compound, system, method, remark, segregation energy from the same sort of site in bulk RuAl (negative if bound) (most stable site) [eV]
S occupying the Ru sublattice at the Σ9 (221)[1-10] symmetric tilt boundary of CsCl-structured RuAl, 1.25 solute atoms/nm², RPBE, not checked against measurements, -1.67